{"formula": "Mo2Pt2Se7Te", "sg": "P3m1", "xc": "GFN1-xTB (tight binding)", "lowest ω_opt(Γ) (< 0 if imaginary) [cm^-1]": -29.68}
{"formula": "La2Zr2O5Se2", "sg": "I4/mmm, No. 139", "case": "at 6 GPa", "xc": "HSE06", "lowest ω_opt(Γ) (< 0 if imaginary) [cm^-1]": 50.11}
{"formula": "Sc3SbSe2", "sg": "Immm", "case": "at 0.5 GPa", "xc": "LDA", "lowest ω_opt(Γ) (< 0 if imaginary) [cm^-1]": 72.72}
{"formula": "Pt5Al", "sg": "P-62m", "case": "on the lattice of Pt5In", "xc": "HSE06", "lowest ω_opt(Γ) (< 0 if imaginary) [cm^-1]": 38.60}
{"formula": "Ba2SrCu3O6", "sg": "C2/m", "case": "+2.4% biaxial strain in the (100) plane, other dimensions held", "xc": "r²SCAN", "lowest ω_opt(Γ) (< 0 if imaginary) [cm^-1]": 101.6}
{"formula": "WMoAl2", "sg": "Pmmm", "xc": "optPBE-vdW", "lowest ω_opt(Γ) (< 0 if imaginary) [cm^-1]": -105.5}
{"formula": "CaMg2Sb2", "sg": "P-3m1, No. 164", "xc": "LDA", "lowest ω_opt(Γ) (< 0 if imaginary) [cm^-1]": 79.77}
{"formula": "ordered Ta0.5Nb0.5Mo3", "sg": "Amm2, No. 38", "xc": "PET-OMAD-S (machine-learned potential)", "lowest ω_opt(Γ) (< 0 if imaginary) [cm^-1]": 146.4}
{"formula": "Sc6CoNi3Zn2", "sg": "I4mm, No. 107", "case": "-0.8% biaxial strain in the (001) plane", "xc": "GGA-PBEsol", "lowest ω_opt(Γ) (< 0 if imaginary) [cm^-1]": 84.09}
{"formula": "GaAl2Sb3", "sg": "Immm, No. 71", "xc": "LDA", "lowest ω_opt(Γ) (< 0 if imaginary) [cm^-1]": 33.13}
{"formula": "AlBAsSb", "sg": "Pmm2, No. 25", "case": "+0.5% biaxial strain in the (001) plane", "xc": "GGA-PBEsol", "lowest ω_opt(Γ) (< 0 if imaginary) [cm^-1]": 67.81, "mean phonon thermal conductivity κph at a temperature of 300 K [W m⁻¹ K⁻¹]": 41.16, "direction-averaged lattice contribution to the thermal conductivity at 300 K with every element isotopically pure [W m⁻¹ K⁻¹]": 42.33}
{"formula": "YBiO4", "sg": "I4_1/amd, No. 141", "xc": "GGA-PBEsol", "lowest ω_opt(Γ) (< 0 if imaginary) [cm^-1]": -40.36}
{"formula": "Ta3Cr2", "sg": "I4/mmm, No. 139", "xc": "r²SCAN", "lowest ω_opt(Γ) (< 0 if imaginary) [cm^-1]": 49.05}
{"formula": "ordered In0.25Al0.75P0.75As0.25", "sg": "Pm, No. 6", "xc": "GFN1-xTB (tight binding)", "lowest ω_opt(Γ) (< 0 if imaginary) [cm^-1]": 41.08}
{"formula": "Mg2Si", "sg": "Fm-3m", "case": "+1% biaxial strain in the (001) plane", "xc": "r²SCAN", "lowest ω_opt(Γ) (< 0 if imaginary) [cm^-1]": 256.7}
{"formula": "ordered Sn0.5Ge1.5C", "sg": "P3m1, No. 156", "case": "at 7.5 GPa", "xc": "r²SCAN", "lowest ω_opt(Γ) (< 0 if imaginary) [cm^-1]": 62.18}
{"formula": "Ta3Mg", "sg": "P4/mmm, No. 123", "case": "on the lattice of Ta3In", "xc": "HISS", "lowest ω_opt(Γ) (< 0 if imaginary) [cm^-1]": 106.7}
{"formula": "ordered YAl0.5In0.5I4", "sg": "P-1, No. 2", "xc": "r2SCAN+rVV10", "lowest ω_opt(Γ) (< 0 if imaginary) [cm^-1]": 17.22}
{"formula": "OsTlOCl4", "sg": "C2/m", "case": "+1% biaxial strain in the (100) plane", "xc": "rVV10", "lowest ω_opt(Γ) (< 0 if imaginary) [cm^-1]": 37.63}
{"formula": "HgZn2Te3", "sg": "P3m1, No. 156", "xc": "GGA-PBEsol", "lowest ω_opt(Γ) (< 0 if imaginary) [cm^-1]": 23.35}
{"formula": "RhSn2", "sg": "I4/mcm, No. 140", "case": "+2% biaxial strain in the (001) plane, other dimensions held", "xc": "HSE06", "lowest ω_opt(Γ) (< 0 if imaginary) [cm^-1]": 80.40}
{"formula": "Zr2Si (dizirconium silicide)", "sg": "I4/mcm, No. 140", "case": "+1.6% biaxial strain in the (001) plane", "xc": "r²SCAN", "lowest ω_opt(Γ) (< 0 if imaginary) [cm^-1]": 145.9}
{"formula": "TaSe2 (tantalum(IV) selenide)", "sg": "R-3m, No. 166", "xc": "optB88-vdW", "lowest ω_opt(Γ) (< 0 if imaginary) [cm^-1]": 139.8}
{"formula": "Pt7Ni", "sg": "Fm-3m, No. 225", "xc": "MEAM (force field)", "lowest ω_opt(Γ) (< 0 if imaginary) [cm^-1]": 82.47}
{"formula": "Sc2HfInC", "sg": "P4/mmm, No. 123", "case": "+1% uniaxial strain along [110]", "xc": "HSE06", "lowest ω_opt(Γ) (< 0 if imaginary) [cm^-1]": 121.8}
{"formula": "Cu2ZnGa2Se5", "sg": "Cm, No. 8", "xc": "GGA-PBEsol", "lowest ω_opt(Γ) (< 0 if imaginary) [cm^-1]": 47.56}
{"formula": "FePd (iron palladium)", "sg": "I4_1/amd, No. 141", "case": "+1% biaxial strain in the (001) plane, other dimensions held", "xc": "HSE06", "lowest ω_opt(Γ) (< 0 if imaginary) [cm^-1]": -213.5}
{"formula": "Cu3AsS4", "sg": "P-43m, No. 215", "case": "at 0.5 GPa", "xc": "HSE06", "lowest ω_opt(Γ) (< 0 if imaginary) [cm^-1]": 67.45}
{"formula": "IrRhCdGa", "sg": "F-43m, No. 216", "xc": "PET-OMAD-S (machine-learned potential)", "lowest ω_opt(Γ) (< 0 if imaginary) [cm^-1]": 144.0}
{"formula": "VWCuPt", "sg": "Pmmm, No. 47", "xc": "GGA-PBEsol", "lowest ω_opt(Γ) (< 0 if imaginary) [cm^-1]": 120.5, "total EPC strength λ": 1.095, "electron mean free path at 300 K [nm]": 2.525}
{"formula": "Ta10VCr", "sg": "C2/m", "xc": "r²SCAN", "lowest ω_opt(Γ) (< 0 if imaginary) [cm^-1]": 84.42}
{"formula": "MgYAlSi2", "sg": "P3m1, No. 156", "xc": "HSE03", "lowest ω_opt(Γ) (< 0 if imaginary) [cm^-1]": 154.8}